Computed values

Within r2SCAN-D4//ωB97X-D3(BJ), the gas-phase reaction RhCl(PF₃)₂ + HI → RhI(PF₃)₂ + HCl (remark: the same calculation in ωB97M-V missed its lab check on transition metals' reaction enthalpies) is found to have a ΔH_rxn at 298 K of -30.4 kJ mol⁻¹.
Within r2SCAN-D4//ωB97X-D3(BJ), NbCl₅ + SiCl₃ → NbCl₄ + SiCl₄ (abstraction, gas phase) (remark: the same calculation in ωB97M-V missed its lab check on transition metals' reaction enthalpies) is found to have a ΔH_rxn at 298 K of -137.3 kJ mol⁻¹.
Within PW6B95-D3(BJ)//ωB97X-D3(BJ), the gas-phase ligand exchange Mo(CH2CHCH2)Cp(CO)2 + AlH3 → MoH(CH2CHCH2)(CO)2 + AlH2Cp (remark: not checked against measurements) is found to have a ΔH_rxn at 298 K of 197.3 kJ mol⁻¹.
the gas-phase reaction SnEt4 + H2S → SnEt3(SH) + C2H6 was studied in ωB97M-V//PBE0-D3(BJ) (remark: not checked against measurements), where its enthalpy of reaction at 298 K equals -94.3 kJ mol⁻¹, its reaction Gibbs free energy at 298 K and 1 bar equals -99 kJ mol⁻¹, its reaction Gibbs free energy at 500 K and 1 bar equals -103 kJ mol⁻¹ and its reaction Gibbs free energy at 700 K and 1 bar equals -106 kJ mol⁻¹.